Calculated properties

With GGA-PBEsol, we obtain for a (010) slab of NaO$_2$Cl (space group C2/c, No. 15) (film thickness 12.9 Å) an ionisation energy of 4.33 eV.
Calculations on a neutral Se vacancy (next to 1 Mn) in CsGdMnSe3 (space group Cmcm) (36-atom cell) with GGA-PBEsol (remark: not the ground state) yield a M$_{tot}$ per cell of 70 μ_B and a largest single-site spin moment (m$_{max}$) of 6.990 μ_B.